hybrid DFT (HSE06) run on ScAl7N8 (space group Cm, monoclinic), substitutional H on the N site, ordered alloy, Wyckoff position 4b coordinated by 3 Al and 1 Sc atoms at 1.91 Å on average finished: d_NN(H–Al) at q = +2 = 1.94 Å, off-center distance of the H dopant, charge state +2 = 0.24 Å, d_NN(H–Al) at q = +1 = 1.79 Å, off-center distance of the H dopant, charge state +1 = 0.66 Å, d_NN(H–Al) at q = 0 = 1.72 Å, off-center distance of the H dopant, charge state 0 = 1.30 Å